Simulation summary

[DFT (r2SCAN)] hexagonal IrSnZr (space group P6̄2c), substitutional Au impurity at the Ir site (Au_Ir) (10-fold site), 1 in 12: length of lattice vector a = 7.330 Å, lattice parameter c = 7.484 Å, ⟨d⟩ from the doped site to its 10 NNs = 2.963 Å, ΔV_atom/V_atom = 0.716 %
[DFT-PBEsol] monoclinic Ba₂Sb₂Sn (space group C2/m): length of lattice vector a = 8.582 Å, b-axis length = 10.11 Å, lattice parameter c = 4.815 Å, ρ = 6.117 g/cm^3, average nearest-neighbor distance ⟨dNN⟩ = 3.238 Å, average distance d_avg from Ba to the 8 nearest atoms = 3.608 Å
[optB88-vdW] tetragonal Nb₅Te₄ (space group I4/m): average DOS within approximately ±0.4 eV of the Fermi level = 0.624 states/eV per atom
[hybrid DFT (HSE06)] Ta6Nb5 (space group C2/m), (001) surface, 12.4 Å film: computed bandgap = 0.0 eV